Computed values

rhodochrosite (MnCO3) (R-3c), (01-12) surface, ending in half a plane of CO over O, from the bulk band edges
functional: r2SCAN+U
E_vac − E_CBM: 2.73 eV

monoclinic AgB4O6F (#5), (001)-oriented surface, outermost layer O, subsurface BO, from the bulk band edges
functional: r²SCAN
E_vac − E_CBM: 2.28 eV

tetragonal Cu3In3SiSe8 (#81), (110)-oriented surface, outermost layer Cu2In2Se4, subsurface 2 Se, from the bulk band edges
functional: r2SCAN+rVV10
E_vac − E_CBM: 4.78 eV

C28H28Br2Cd2N4O10 (P-1), (011) surface, ending in H over H and H, from the bulk band edges
functional: r2SCAN+rVV10
E_vac − E_CBM: 2.67 eV

monoclinic rubidium tellurite (Rb2TeO3) (#12), (110)-oriented surface, outermost layer O, subsurface Te, Rb and O, from the bulk band edges
functional: r²SCAN
E_vac − E_CBM: 1.29 eV

tetragonal Ca3Ti2O7 (#139), (001)-oriented surface, outermost layer TiO2, subsurface Ca, from the bulk band edges
functional: r²SCAN
E_vac − E_CBM: 3.90 eV

trigonal LaMnSbO6 (#149), (11-20)-oriented surface, outermost layer O, subsurface O and O, from the bulk band edges
functional: HSE06
E_vac − E_CBM: 3.94 eV

alpha-trilithium hexahydroaluminate, (11-20)-oriented surface, outermost layer half a layer of Li, subsurface 2 H, from the bulk band edges
functional: HSE06
E_vac − E_CBM: 0.47 eV

PuBr3-type dysprosium trichloride, (001)-oriented surface, outermost layer Cl, subsurface DyCl, from the bulk band edges
functional: HSE06
remark: 4f levels left out
E_vac − E_CBM: 3.86 eV

BaNd2CoS5 (I4/mcm), (001) surface, ending in half a plane of S over BaCo, from the bulk band edges
functional: r²SCAN
remark: 4f levels left out
E_vac − E_CBM: 4.98 eV

Rb2WCl6 (C2/m), (110) surface, ending in RbCl3 over W, from the bulk band edges
functional: r2SCAN+U+rVV10
E_vac − E_CBM: 4.39 eV

triclinic ordered Hf0.5Ti0.5O2 (#2), (010)-oriented surface, outermost layer O, subsurface O and Ti, from the bulk band edges
functional: HSE06
E_vac − E_CBM: 3.77 eV